{"formula": "reaction AlH(N(CH3)2)* → Al(N(CH3)2)* + H* on Al/Cu-terminated η2-CuAl(001) (axes b < c < a)", "xc": "harmonic transition-state theory on optB88-vdW//rev-vdW-DF2", "remark": "the same calculation in rev-vdW-DF2 missed its lab check on barriers", "log10 of the forward rate constant in s⁻¹ (200 °C)": 4.4, "log10 of the forward rate constant in s⁻¹ (300 °C)": 6.0, "log10 of the forward rate constant in s⁻¹ (400 °C)": 7.0, "log10 of the backward rate constant in s⁻¹ (300 °C, per site at unit coverages)": 8.0}
{"formula": "an O vacancy with added N near the interface of amorphous Al2O3 on amorphous InGaZnO4", "case": "6.4 Å into the amorphous InGaZnO4 from interface 1", "xc": "HSE", "remark": "one site in one model; a metastable level; the glass itself may hold the carrier; the passivant doesn't stay bonded at the defect; includes a wider rearrangement of the stack; an unsure charge correction; its depth differs with its charge; this method missed its lab check", "transition level above valence band of amorphous InGaZnO4 (+5/+4) [eV]": 1.84}
{"formula": "amorphous In-Ga-Zn oxide (In:Ga:Zn = 2:1:1)", "case": "nearest metal to an H on metal at interstitial H (charge -1)", "xc": "LAK on r²SCAN geometries", "remark": "such values missed their lab check; a learned potential made the glass; some sites include a lasting rearrangement of the glass; most sites probably have a lower form", "size of the quadrupole coupling C_Q of ⁷¹Ga (mean over 8 sites where that is Ga) [MHz]": 17.4, "size of the quadrupole coupling C_Q of ⁷¹Ga (lowest of 8 sites where that is Ga) [MHz]": 2.8}
{"formula": "reaction NiCp(NO)* → Ni(NO)* + (Cp)* on Si-terminated NiSi2(111) precovered with 7.8 Cl per nm²", "case": "1.15 nm² cell", "xc": "RPBE//rev-vdW-DF2", "remark": "the surface itself rearranges; the layer rearranges into a higher form than its reference, and a lower one may exist; the clean surface was searched harder than the layer; only an estimate, as no saddle converged; it binds differently on the clean surface", "energy of the transition state less that on the clean surface, both relative to the gas [eV]": 3.16}
{"formula": "the reaction SiH3N(CH3)2* → N(CH3)2* + SiH3* on Si-terminated NbSi2(10-12) precovered with 5.2 I per nm²", "case": "1.53 nm² cell", "xc": "RPBE//rev-vdW-DF2", "remark": "the layer rearranges into a higher form than its reference, and a lower one may exist; it binds differently on the clean surface; further bonds break past the saddle", "energy of the transition state less that on the clean surface, both relative to the gas [eV]": 2.49}
{"formula": "rutile O2Sn", "case": "zinc substituting for tin, charge 0, spin 1, about C2v symmetry, nucleus: O with 2 Sn at 2.14 to 2.16 Å and 1 Zn at 2.32 Å, with the most spin, mean of 2 alike", "xc": "DD-PBE0 on HSE06 geometries", "remark": "a lower, rearranged state exists", "isotropic ¹⁷O hyperfine coupling a [MHz]": -25.1, "axial ¹⁷O hyperfine coupling b (A∥ = a + 2b) [MHz]": -66.9, "quadrupole coupling eQVzz/h of ¹⁷O [MHz]": -14.1, "net spin on the atom (in its Voronoi cell) [electrons]": 0.922}
{"formula": "amorphous In-Ga-Zn oxide (In:Ga:Zn = 1:4:1)", "case": "Ga atom (bonded to 4 O; 3.75 Å from the defect) at an O vacancy holding one H (charge +1; as H on metal; the missing O was bonded to 1 In, 2 Ga and 1 Zn; nearest metals Ga at 1.8 Å, In at 2.3 Å, Ga at 2.8 Å, Zn at 2.9 Å and Zn at 3.2 Å)", "xc": "LAK on r²SCAN geometries", "remark": "such values missed their lab check; a learned potential made the glass", "quadrupole coupling C_Q of ⁷¹Ga [MHz]": -5.4}
{"formula": "4H-SiC", "sg": "P63mc", "case": "Sc on Si's site next to interstitial O, 4H polytype, charge +1, spin 1, on the quasi-cubic site of Si, about C1 symmetry, nucleus: Sc with 1 O at 2.03 Å and 5 C at 2.08 to 2.63 Å, part of the defect, 2.48 Å from the atom with the most spin", "xc": "DD-PBE0 on HSE06 geometries", "remark": "the ground state is unsure", "net spin on the atom (in its Voronoi cell) [electrons]": 0.156}
{"formula": "a 5-atom Mg cluster on bare TiN(100)", "case": "lowest heaped or upright form", "xc": "r²SCAN+rVV10", "shortest Mg-Mg distance within the cluster [Å]": 2.94, "shortest distance to a surface N atom [Å]": 2.16, "net Hirshfeld spin moment on the cluster [μB]": 0.0, "adhesion energy against the free cluster frozen in this shape (positive if bound) [eV]": 5.12}
{"formula": "bare GaSb(110)", "case": "etch step (*Sb)2(*SbH)GaBr → the surface without it + GaBr(g) (GaBr leaving; once the site has reacted with 1 HBr), 1.58 nm² cell", "xc": "HSE06-D3(BJ)//r²SCAN+rVV10", "remark": "not checked against measurements", "reaction energy (to the separated products) [eV]": 2.46, "desorption energy of the gaseous product [eV]": 1.23}
{"formula": "reaction Si3H8* → SiH3SiH2* + SiH3* on Si-terminated PtSi(011) (axes b < a < c) precovered with 3.8 CH3 per nm²", "case": "1.58 nm² cell", "xc": "harmonic transition-state theory on RPBE//rev-vdW-DF2", "log10 of the backward rate constant in s⁻¹ (300 °C, per site at unit coverages)": -6.2, "log10 of the reaction probability per collision from the gas (300 °C, if the layer doesn't block it)": -15.9}
{"formula": "Al–Cp bond cleavage in CpAl(N(CH3)2)2* yielding Al(N(CH3)2)2* and surface-bound Cp on the Al/Ru termination of RuAl(110)", "xc": "RPBE//rev-vdW-DF2", "energy of the transition state relative to the gas-phase reactant [eV]": -0.80}
{"formula": "ordered Hf0.5Zr0.5O2", "sg": "Pc, no. 7", "case": "pair made of carbon substituting for oxygen and lanthanum substituting for zirconium, polar orthorhombic phase, Hf and Zr in alternate (001) planes, charge +1, on the O site with 2 Hf at 2.13 to 2.25 Å and 2 Zr at 2.13 to 2.26 Å", "xc": "r²SCAN", "remark": "such values missed their lab check", "initial-state O 1s binding-energy shift from the perfect crystal (one atom 3.2 Å from the defect's centre) [eV]": -0.25, "initial-state O 1s binding-energy shift from the perfect crystal (one atom 3.3 Å from the defect's centre, the lower in value of 2 sorts there) [eV]": -0.33, "initial-state O 1s binding-energy shift from the perfect crystal (one atom 3.3 Å from the defect's centre, the higher in value of 2 sorts there) [eV]": 0.18, "initial-state O 1s binding-energy shift from the perfect crystal (one atom 3.8 Å from the defect's centre) [eV]": -0.16, "initial-state O 1s binding-energy shift from the perfect crystal (one atom 4.2 Å from the defect's centre) [eV]": 0.23, "initial-state O 1s binding-energy shift from the perfect crystal (one atom 4.6 Å from the defect's centre) [eV]": 0.36}
{"formula": "β-Si3N4(0001) terminated with 6.0 OH nm⁻² and 6.0 NH nm⁻²", "case": "ordered monolayer of the aminosilane C11H19NSi (O-H* + R-SiMe2(NMe2) → O-SiMe2R* + HNMe2, R = benzyl), 2 molecules per nm², 1 per cell", "xc": "rev-vdW-DF2", "remark": "not checked against measurements; the uncoated surface has a lower, rebuilt form", "reaction energy per molecule (from the uncoated surface and the gas, negative if favourable) [eV]": -1.13, "reaction energy per area (from the uncoated surface and the gas, negative if favourable) [eV/nm²]": -2.3}
{"formula": "amorphous Ga-Zn mixed oxide with a molar Ga-to-Zn ratio of 1:5", "case": "O atom (neighbours Ga at 1.85 Å (which has 4 O), Zn at 1.96 Å (3 O), Zn at 2.00 Å (4 O), Zn at 2.01 Å (4 O); 5.38 Å from the defect) at an O vacancy holding one H (charge 0; as H on metal; the missing O was bonded to 4 Zn; nearest metals Zn at 1.8 Å, Zn at 1.9 Å, Zn at 2.1 Å, Zn at 2.4 Å and Zn at 3.6 Å)", "xc": "r²SCAN", "remark": "a learned potential made the glass; this form is never the stable one in HSE06", "net s spin on the atom (in its PAW sphere) [electrons]": 0.005, "net p spin on the atom (in its PAW sphere) [electrons]": 0.049}
{"formula": "interstitial-type H defect near the interface of an orthorhombic HfO2(100) layer on non-crystalline SiO2", "case": "4.0 Å into the orthorhombic HfO2 from interface 2, bonded to 1 O at charge +1, bonded to 3 Hf at charge -2", "xc": "HSE", "remark": "one site in one model; the H stays a proton, with its electrons on the stack's own atoms; its depth differs with its charge; this method missed its lab check", "effective correlation energy U (charge -1) [eV]": 3.83}
{"formula": "substitutional Sn on the Al site at the Σ3 (112)[1-10] symmetric tilt grain boundary of CsCl-type RhAl", "case": "one solute atom per 0.87 nm²", "xc": "RPBE", "remark": "not checked against measurements", "Rice-Wang change in the work of separation per solute atom (negative if embrittling) (solute at its most stable site on either fracture surface) [eV]": -1.39}
{"formula": "Ag atom inserted into amorphous Al3O3N", "case": "charge +1, mean over cells", "xc": "r²SCAN", "remark": "a learned potential made the glass", "Bader charge of Ag (at the start of migration) [e]": 0.51, "net spin moment (at the start of migration) [μB]": 0.0, "distance from Ag to its nearest atom (at the start of migration) [Å]": 2.21, "strain energy of the glass (at the start of migration) [eV]": 0.56}
{"formula": "amorphous In-Zn mixed oxide with a molar In-to-Zn ratio of 2:1", "case": "O atom (bonded to 2 In and 2 Zn at 2.02 to 2.20 Å), defect-free, quenched sample 3", "xc": "HSE06 on r²SCAN geometries", "remark": "such values missed their lab check; a learned potential made the glass", "quadrupole coupling C_Q of ¹⁷O [MHz]": -3.27}
{"formula": "N vacancy near the interface of Si3N4 deposited on the polar faces of GaN", "case": "1.8 Å into the amorphous Si3N4 from interface 2, the N face, (000-1), of GaN against Si3N4, at a site bonded to 3 Si", "xc": "HSE", "remark": "one site in one model", "net spin moment (charge state 0) [μB]": 1, "shortest distance across the vacancy, Si-Si (charge state 0) [Å]": 2.44, "largest Hirshfeld spin of one atom, on Si (charge state 0) [μB]": 0.36}
{"formula": "wurtzite Al0.67Sc0.33N(0001) capacitor with short-circuited Mo(110) electrodes", "case": "8 cation planes thick, ordered alloy with zigzag chains of the rarer cation, bcc Mo strained to fit the film, single domain, with Ga in place of all the outermost cations at its top interface, polarized toward the top interface", "xc": "RPBE on r²SCAN+rVV10 geometries", "remark": "the same calculation in HSE06 missed its lab check", "electron barrier (interface that the polarization points away from) [eV]": 0.81, "electron barrier (interface that the polarization points toward) [eV]": 1.81, "hole barrier (interface that the polarization points away from) [eV]": 2.19, "hole barrier (interface that the polarization points toward) [eV]": 1.18}
{"formula": "gaseous Fe(CO)3(thf)", "case": "name: tricarbonyl(tetrahydrofuran)iron", "xc": "binary-encounter-Bethe (BEB) theory on G0W0 levels//ωB97X-D3(BJ)", "remark": "not checked against measurements", "total electron-impact ionization cross section at 50 eV [Å²]": 23.4, "total electron-impact ionization cross section at 70 eV [Å²]": 25.8, "total electron-impact ionization cross section at 100 eV [Å²]": 26.1, "total electron-impact ionization cross section at 200 eV [Å²]": 22.2, "total electron-impact ionization cross section at 500 eV [Å²]": 13.9, "total electron-impact ionization cross section at 1000 eV [Å²]": 8.64}
{"formula": "bare Ir(111) surface", "case": "band of the rock of CH3 bonded to C (mixed with the twist of CH2 bonded to C and Ir; twist of CH2 bonded to C and Zn; the highest in wavenumber of 3 such; 2 modes per cell) at the reacting site after the step ZnEt2 → ZnEt* + Et*, 1.0 nm² cell", "xc": "r²SCAN+rVV10", "remark": "not checked against measurements; noisy force constants; the product may have lower forms", "infrared intensity (per cell, field normal to the surface) [km/mol]": 0.0}
{"formula": "the second transition state in the aqueous cleavage of the Ge-Sn bond of GeH2(OH)-SnH3 (a cluster model of GeSn) by F⁻", "case": "3 further explicit waters, etchant at 1 mol/L, direct path with no adduct; at this point: H transfer", "xc": "B3LYP-D4/C-PCM", "Ge-Sn distance (bond to the leaving group) [Å]": 4.478, "magnitude of the imaginary frequency [cm-1]": 1152}
{"formula": "decomposition of adsorbed Si(CH3)3(OC(CH3)(CHC(CH3)(O))) to adsorbed acetylacetonate and adsorbed Si(CH3)3 on Pt(111)", "case": "acac: acetylacetonate", "xc": "harmonic transition-state theory on RPBE//rev-vdW-DF2", "log10 of the backward rate constant in s⁻¹ (300 °C, per site at unit coverages)": -2.0, "log10 of the reaction probability per collision from the gas (300 °C)": -27.5}
{"formula": "(2×1)-reconstructed Si(100) surface with one Si–NH2 and one Si–H per dimer, all Si–NH2 on the same side of the row", "case": "surface N atom (bonded to 2 H and Si, and to Al of the adsorbate; donating an H bond to N; 0.1 Å below the adsorbate-free surface's top heavy atom) beside intact adsorbed AlMe3, coverage 0.85 per nm²", "xc": "HSE06 ΔSCF on r²SCAN+rVV10 geometries", "remark": "its lab check passed, but had no case like this", "core-level N 1s binding energy (from the vacuum level of the adsorbate-free surface, calibrated to one measured line) [eV]": 403.23}
{"formula": "amorphous SiO2 slab bearing 4.1 OH per square nanometer of surface", "case": "band of the O-C stretch of CH3 bonded to O (the 2nd highest in wavenumber of 3 such; one mode per cell) at the reacting site before the step O-H* + O-Hf(OMe)3* → (O)2Hf(OMe)2* + MeOH (earlier: Hf(OMe)4 monomer binds at O-H and loses OMe as MeOH), 1.5 nm² cell", "xc": "r²SCAN+rVV10", "remark": "not checked against measurements; one small patch, and a learned potential made the glass", "infrared intensity (per cell, field normal to the surface) [km/mol]": 42}
{"formula": "aqueous reaction with reactants H2O and GeF3(NH2) and products NH3 and GeF3(OH)", "case": "undissociated molecules at 1 mol/L in pure water, no explicit solvent", "xc": "ωB97M-V/SMD//B3LYP-D4", "remark": "checked against only a few measurements", "Gibbs energy of reaction at 25 °C [kJ/mol]": -2.9, "electronic energy of reaction [kJ/mol]": 6.3}
{"formula": "Ruddlesden-Popper form of Ba5Zr4O13", "case": "stress-free, space group Ccce, the ideal Ruddlesden-Popper cell's axes a ≤ b, single domain at 0 K and fixed strain", "xc": "r²SCAN+rVV10 with PBEsol's Born charges and ε∞", "remark": "not checked against measurements; its symmetry isn't settled", "permittivity between fields of ±1 MV/cm (along b)": 45.6, "polarization induced by 1 MV/cm (along b) [μC/cm²]": 3.95, "energy density stored at 1 MV/cm (along b) [J/cm³]": 1.95}
{"formula": "C", "sg": "Fd-3m", "case": "Mg on C's site next to interstitial H, charge -1, Cs symmetry, atom: the defect's Mg, with 1 H and 10 C as neighbours", "xc": "r²SCAN", "remark": "may depend on the cell's size and k-points", "single-atom (Einstein) wavenumber (stiffest axis, with all other atoms held) [cm-1]": 748, "single-atom (Einstein) wavenumber (middle axis, with all other atoms held) [cm-1]": 703, "single-atom (Einstein) wavenumber (softest axis, with all other atoms held) [cm-1]": 436}
{"formula": "GaAs(110)-supported Sn_4 cluster (bare support)", "case": "lowest form found, unreacted with the surface", "xc": "rev-vdW-DF2", "remark": "the same calculation in r2SCAN+rVV10 missed its lab check; the flat form isn't level", "binding energy per atom against isolated adatoms (positive if bound) [eV]": 0.32, "energy to detach one atom as an isolated adatom [eV]": 0.56, "energy to split into adsorbed clusters of 2 and 2 atoms [eV]": 0.53}
{"formula": "ZB GaN containing 12.5% calcium and 12.5% germanium (cation basis)", "case": "stress-free, one quasi-random Ga36Ca6Ge6N48 cell", "xc": "r²SCAN+rVV10", "remark": "not checked against measurements", "energy relative to the wurtzite phase [meV per formula unit]": 3.5}